DFT results

MoSeTe, sheet, -2.4% biaxial strain in its plane | r2SCAN | strain energy: 15.88 meV/atom | mean in-plane stress (σxx + σyy)/2 (negative in compression): -3.259 N/m
ordered SrHf0.5Ti0.5O3 (space group Amm2), biaxial ε∥ = -0.8%, (001) plane | MACE-MPA-0+D3(BJ) (machine-learned potential) | strain energy: 1.716 meV/atom | mean in-plane stress (negative in compression): -2.650 GPa
Y2ScBiO6 (space group R3) | SevenNet-0 (machine-learned potential) | V/N: 14.7 Å³ per atom
Ga2AlAs3 (space group C222) | SevenNet-0 (machine-learned potential) | V/N: 23.7 Å³ per atom
Ni2GeSi (space group Pmm2) | PBE | E_f: -0.26 eV per atom
Ba3RhMn2O9 (space group R3m) | PBEsol | calculated band-gap energy: 0.00 eV
ordered PbHf0.5Ti0.5O3 (space group Pmm2) | PBE (remark: doubtful) | electron effective mass m*: 1.20 m0
La2YAl3O9 (space group Cmmm) | MACE-MPA-0 (machine-learned potential) | V/N: 10.8 Å³ per atom
SrAg2ZrS4 (space group Cmm2) | r2SCAN | electron effective mass m*: 0.63 m0
CaPdCoAs2 (space group P-4m2) | PBE | lattice parameter along the a axis: 4.169 Å | unit cell dimension c: 10.46 Å | density ρ: 6.490 g/cm3 | mean nearest-neighbour distance: 2.620 Å
zinc-blende indium(III) phosphide (space group F-43m), ε = +1.5% along [110], all other strain components zero | LDA | electron effective mass m*: 0.04 m0; vs measured: unstrained InP (F-43m): electron mass = 0.079 m_e (298 K, density-of-states)
low-temperature trilithium arsenate, [001] axis strained uniaxially by +1.2% | LDA | calculated band-gap energy: 4.04 eV
Al8P7As (space group Cm), on the lattice of Ga8P7As | PBE+D3 | directionally averaged hole effective mass (harmonic mean): 0.238 m0
ordered Cd0.25Zn0.75F2 (space group C2/m) | PBEsol | calculated smallest valence-to-conduction band gap at the same k-point: 2.977 eV
ordered Sc0.625Al0.125In0.25N (space group P2), biaxial ε∥ = -0.75%, (001) plane | mBJ | calculated band-gap energy: 2.29 eV
Nb2Se5 (space group Pmmn) | PBE | near-Fermi-level density of states (DOS, window half-width ≈ 0.4 eV): 0.412 states/eV per atom
ordered CaZr0.5Ti0.5O3 (space group Fm-3m), in the unit cell of Sr2ZrTiO6 | r2SCAN0 | calculated band-gap energy: 4.99 eV
Ni4MgGe (space group P-6m2) | vdW-DF | near-Fermi-level density of states (DOS, window half-width ≈ 0.2 eV): 0.698 states/eV per atom
RbSnBr3 (rubidium tin tribromide) (space group Pm-3m), under 2 GPa pressure | PW91 | V/N: 36.8 Å³ per atom
MnAlO3 (space group P-1), +1.2% biaxial strain in the (001) plane | PBE | highest spin magnetic moment among all atomic sites: 3.548 μB | strain energy: 2.856 meV/atom | mean in-plane stress (negative in compression): 4.244 GPa
SrGa2P2 (space group P6_3/mmc) | PBE | c33: 117.1 GPa | c44: 43.73 GPa | ν_VRH: 0.200 | longitudinal sound velocity vl (polycrystalline): 5.311 km s⁻¹ | polycrystalline transverse sound velocity: 3.254 km s⁻¹ | ΘD (elastic): 376.6 K
CoAg2Al (space group P3m1), under 15 GPa pressure | PBEsol | change in cell volume: -8.825 %
B4 magnesia, in the unit cell of ZnO | B3LYP | calculated band-gap energy: 5.81 eV; vs measured: unstrained MgO (rocksalt, Fm-3m): band gap = 7.77 eV (300 K)
ScCu2AlO4 (space group C2/m) | PBEsol | distance from aluminum to the closest atom in its first coordination shell: 1.903 Å | d_max from Al to its first coordination shell: 1.962 Å
Pd5CuSn2 (space group Pmm2) | r2SCAN+rVV10 (remark: doubtful: it includes the strain energy of another functional's geometry) | E_f: -0.45 eV per atom
BaGeF2I2 (space group R-3m) | rev-vdW-DF2 (remark: doubtful) | directionally averaged hole effective mass (harmonic mean): 1.870 m0
In5Al3N8 (space group P3m1), on the lattice of Ga5Al3N8 | PBEsol | electron effective mass m*: 0.19 m0
VNi2Pb (space group Fm-3m) | revPBE | magnetic moment per atom: 0.45 μB per atom
FeB-type TiSi (space group Pnma), +0.75% biaxial strain in the (001) plane | PBE | near-Fermi-level density of states (DOS, window half-width ≈ 0.2 eV): 0.314 states/eV per atom | strain energy: 1.150 meV/atom | mean in-plane stress (negative in compression): 2.291 GPa
Nb2O5 (space group Pmmn), +0.75% biaxial strain in the (010) plane | r2SCAN+rVV10 | calculated band-gap energy: 2.73 eV; vs measured: unstrained Nb2O5 (phase not stated): band gap = 3.4 eV (approximate)
otavite (cadmium(II) carbonate) (space group R-3c), +4.5% equibiaxial strain in (0001), other strain components zero | RPBE | electron effective mass m*: 0.53 m0
Y2Se2Te, freestanding sheet | HSE06 (remark: doubtful) | E_vac − E_CBM: 4.62 eV